Ca3Al2As4 (space group C2/c, no. 15) was studied in r2SCAN+rVV10, where its magnetization M equals 0.00 Bohr magnetons per atom.
Within HSE06, Mg7Cd3O10 (space group P4/mmm) is found to have a calculated direct gap Eg^dir of 2.43 eV and a calculated Eg (with SOC) of 1.51 eV.
Within r2SCAN, Fe4Sb5Te3 (space group P1, no. 1) is found to have a magnetization M of 0.01 Bohr magnetons per atom.
Within r2SCAN, Ra3Ge4Se (space group I4/mcm, no. 140) (ISPIN = 1) is found to have a volume of 34.0 Å3/atom.
Within r2SCAN, HfMnIr2 (space group Fm-3m) is found to have a theoretical density of 16.17 g/cm3, a decomposition energy (negative if stable) of 29 meV per atom, a cohesive energy of 6.77 eV atom⁻¹ and a density of states at the Fermi energy of 0.19 per eV per atom.
LiFe3Ir4 (space group P4/mmm) was studied in r2SCAN, where its magnetization M equals 0.00 Bohr magnetons per atom.
Within r2SCAN, Hf2AgTe (space group P4/nmm) is found to have a magnetization M of 0.00 Bohr magnetons per atom.
The (11-20) facet of ErPt2Ga (space group P6_3/mmc, no. 194) was studied in r2SCAN, where its surface energy σ equals 1.46 J/m^2.
Within r2SCAN+rVV10, perovskite lanthanum rhodium oxide is found to have a theoretical density of 7.75 g/cm3 and a cohesive energy of 6.15 eV atom⁻¹. Measurements on LaRhO3 (Pnma) find a density of 7.866 g/cm³ (perovskite, from unit-cell volume).
Mn2TiGe (space group Fm-3m, no. 225) was studied in r2SCAN, where its formation enthalpy equals -0.28 eV atom⁻¹.
Within r2SCAN+rVV10, BeGa2GeAs4 (space group I-42m, no. 121) is found to have a calculated band gap Eg of 0.97 eV.
Within HSE06, thallium monosulfide (space group C2/c, no. 15) is found to have a calculated direct gap Eg^dir of 1.21 eV and a calculated Eg (with SOC) of 1.18 eV. When TlS (I4/mcm) is measured, the band gap is 0.9 eV. When TlS (TlS II, α-NaFeO2 type, R-3m) is measured, the optical gap is 1.0 eV (298 K, metastable high-pressure phase, measured at ambient pressure; approximate, ±0.1 eV, optical absorption).
NaIr2Si2 (space group P4/mbm, no. 127) was studied in r2SCAN, where its magnetization M equals 0.00 Bohr magnetons per atom.
Within r2SCAN, Zn4In5Ga3S16 (space group R-3m, no. 166) is found to have a formation enthalpy of -0.79 eV atom⁻¹.
Within r2SCAN, the (100) surface of Mg4Mo6O15 (space group Fmm2) (remark: may be polar) is found to have a surface energy σ of 1.21 J/m^2.
NiTi(PO4)2 (space group R3) was studied in r2SCAN+U, where its formation enthalpy equals -2.51 eV atom⁻¹.